DFT results

compound & symmetry & theory & result \\
\hline
La2Ga2Te & R-3m & r²SCAN+rVV10 & band centre from the Fermi level (filled shells, Ga 4p) -2.20 eV; electrons per atom (filled shells, Te 5s) 1.6; band centre from the Fermi level (filled shells, Te 5s) -11.62 eV; electrons per atom (filled shells, Te 5p) 4.4; band centre from the Fermi level (filled shells, Te 5p) -3.37 eV \\
Ca2In5Bi5 & C2/m & r²SCAN+rVV10 & band centre from the Fermi level (filled shells, Bi 6p) -2.54 eV \\
Y6Ge2SbS3 & C2/m & DFT (r2SCAN) & band centre from the Fermi level (filled shells, Sb 5s) -9.74 eV; electrons per atom (filled shells, Sb 5p) 3.8; band centre from the Fermi level (filled shells, Sb 5p) -2.69 eV; electrons per atom (filled shells, S 3p) 4.7; band centre from the Fermi level (filled shells, S 3p) -4.82 eV \\
InRh4Te8 & F-43m & r²SCAN+rVV10 & band centre from the Fermi level (filled shells, Te 5s) -11.47 eV; electrons per atom (filled shells, Te 5p) 4.1; band centre from the Fermi level (filled shells, Te 5p) -3.16 eV \\